Simulation summary

CaMg2Bi2 (space group P-3m1); r²SCAN; D_calc 5.59 g/cm3; formation energy ΔEcp relative to the most competing phases -92 meV atom⁻¹; energy of cohesion 2.72 eV per atom; vs experiment: density = 5.8 g/cm³ (Al2CaSi2 type, direct density measurement)
ScCrS3 (space group P6322); r²SCAN; D_calc 3.35 g/cm3; formation energy ΔEcp relative to the most competing phases 58 meV atom⁻¹; energy of cohesion 4.83 eV per atom
Be7GeN6 (space group C222); r²SCAN; D_calc 3.53 g/cm3; formation energy ΔEcp relative to the most competing phases 95 meV atom⁻¹; energy of cohesion 5.22 eV per atom
CaY6SbS7 (space group F-43m); r²SCAN; D_calc 4.26 g/cm3; formation energy ΔEcp relative to the most competing phases 67 meV atom⁻¹; energy of cohesion 5.52 eV per atom; total density of states (TDOS) at EF 0.23 per eV per atom
Hf4N3Se2 (space group R-3m); r²SCAN; D_calc 11.03 g/cm3; formation energy ΔEcp relative to the most competing phases 118 meV atom⁻¹; energy of cohesion 6.66 eV per atom; total density of states (TDOS) at EF 0.25 per eV per atom
DyZrSb (space group I4/mmm); r²SCAN+rVV10; D_calc 8.32 g/cm3; formation energy ΔEcp relative to the most competing phases -21 meV atom⁻¹; total density of states (TDOS) at EF 0.93 per eV per atom
BiSbAsTe3SI (space group R3m); r²SCAN+rVV10; D_calc 6.27 g/cm3; formation energy ΔEcp relative to the most competing phases 39 meV atom⁻¹; energy of cohesion 2.73 eV per atom
Be2SiO4 (beryllium silicate) (space group I-4); r²SCAN; D_calc 3.07 g/cm3; formation energy ΔEcp relative to the most competing phases 109 meV atom⁻¹; energy of cohesion 6.28 eV per atom; vs experiment: Be2SiO4 (phenakite, R-3): density = 2.95 g/cm³ (from specific gravity)
LuScNi4B4C2 (space group P4/mmm); r²SCAN; D_calc 7.08 g/cm3; formation energy ΔEcp relative to the most competing phases 3 meV atom⁻¹; energy of cohesion 6.12 eV per atom; total density of states (TDOS) at EF 0.55 per eV per atom
Rb2CdGe (space group Cmcm); r²SCAN; D_calc 3.95 g/cm3; formation energy ΔEcp relative to the most competing phases -19 meV atom⁻¹; energy of cohesion 1.80 eV per atom
Zn3NF3 (space group Pm-3m); r²SCAN; D_calc 5.81 g/cm3; formation energy ΔEcp relative to the most competing phases 50 meV atom⁻¹; energy of cohesion 3.35 eV per atom
LaTeS (space group P4/nmm); r²SCAN; D_calc 6.03 g/cm3; formation energy ΔEcp relative to the most competing phases 82 meV atom⁻¹; energy of cohesion 4.93 eV per atom; total density of states (TDOS) at EF 0.22 per eV per atom
Li2Ca6Sc4O11 (space group R-3m); PBEsol; D_calc 3.43 g/cm3; formation energy ΔEcp relative to the most competing phases 90 meV atom⁻¹; total density of states (TDOS) at EF 0.34 per eV per atom
Tb5S7 (space group C2/m); r²SCAN+rVV10; D_calc 6.18 g/cm3; formation energy ΔEcp relative to the most competing phases 6 meV atom⁻¹; total density of states (TDOS) at EF 0.11 per eV per atom
Fe2CoRh (space group Pmma); r²SCAN; D_calc 9.09 g/cm3; formation energy ΔEcp relative to the most competing phases 21 meV atom⁻¹; energy of cohesion 5.08 eV per atom; total density of states (TDOS) at EF 0.59 per eV per atom
LiSrAl3 (space group I-4m2); LDA; D_calc 2.72 g/cm3; formation energy ΔEcp relative to the most competing phases 57 meV atom⁻¹; total density of states (TDOS) at EF 0.38 per eV per atom